GaIr2Hf (space group I4/mmm, No. 139) | HSE12s | calculated band gap: 0.0 eV
Pb3SSe2 (space group C2/m) | PET-OMat-S (machine-learned potential) | highest zone-centre vibration of the computed cell: 186.1 cm⁻¹
PbLa3O2 (space group Fmmm, No. 69) | DFT (PBEsol) | density of states within about 0.4 eV of the Fermi level: 0.463 states/eV per atom | highest zone-centre vibration of the computed cell: 365.5 cm⁻¹
NaCaLuH6 (space group P-6) | hybrid DFT (HSE06) | lowest optical phonon at the zone centre (negative if imaginary): 35.69 cm⁻¹